Calculated properties

According to rev-vdW-DF2//r2SCAN+rVV10, the reaction Pb(OCH3)* + F* + CH3OH(g) → Pb(OCH3)2* + HF(g) at a top Pb atom (originally bonded to 7 F) on (111) surface of β-PbF2 (1.35 nm² surface cell) (remark: not checked against measurements; may include a rearrangement of the surface) has a ΔE_uptake of the ligand of 0.60 eV.
According to DFT (LDA), wurtzite-structure ZnO containing 16.7 at.% sodium and 16.7 at.% yttrium relative to total cations (fully relaxed, single Zn32Na8Y8O48 SQS) (remark: not checked against measurements) has an a of 3.346 Å and a lattice parameter c of 5.101 Å.